Simulation summary

With HSE06@PBE, we obtain for a (100) slab of tetragonal zirconium(IV) oxide (10.9-Å-thick slab) an ionization potential of 7.16 eV.